Simulation summary

compound	symmetry	case	functional	result	expt.
Y2PtCd	Fm-3m	-	PET-OMAD-S (machine-learned potential)	bulk modulus 90 GPa	-
scheelite-type CaMoO4	-	+1% biaxial strain in the (110) plane	DFT-r2SCAN	lowest zone-centre optic mode frequency (negative when imaginary) 111.4 1/cm; ε∞ (isotropic average) 3.711; directionally averaged long-wavelength refractive index 1.926	unstrained CaMoO4 (powellite, I41/a): refractive index = 2
In2Ga2Se3Te	#8	-1% biaxial strain in the (100) plane	r2SCAN+D3(BJ)	cell parameter a 16.88 Å; b-axis length 3.937 Å; unit-cell parameter c 6.833 Å; density 5.418 g/cm³; mean NN distance 2.531 Å; min. Ga–1NN distance 2.453 Å	-
Sc9NiPd2	#71	-	r2SCAN+rVV10	density of states within about 0.4 eV of the Fermi energy 0.959 states/eV per atom; mixing enthalpy with respect to Immm Sc3Ni and Immm Sc3Pd 4.445 meV per atom	-
KTlCu4Nb2S8	#6	-2% biaxial strain in the (100) plane	MACE-MPA-0 (machine-learned potential)	atomic volume 24 Å³ per atom	-
MgGeSe3	#148	-	DFT-PBEsol	bulk modulus 61 GPa	-
NbMo2Se2Te4	#156	-	r2SCAN+rVV10	atomic volume 25 Å³ per atom	-
Y2OsAgC	#123	-	DFT-HSE06	calculated band-gap energy 0.0 eV	-